Computed values

- InAlN$_{2}$ [Pmc2$_{1}$]: DFT-PBE electron effective mass 0.19 m_e